Simulation summary

Task: estimate the r2SCAN+rVV10 result for Np₃Li₄Se₈ (R3̄m).
Answer: nearest neighbours (Li–Se) 2.47 Å, nearest neighbours (Li–Li) 2.69 Å and nearest neighbours (Np–Se) 2.82 Å

Task: estimate the r²SCAN result for Y2RuCuC (P4/mmm).
Answer: nearest neighbours (Ru–C) 1.92 Å, nearest neighbours (Y–C) 2.46 Å and nearest neighbours (Y–Cu) 3.13 Å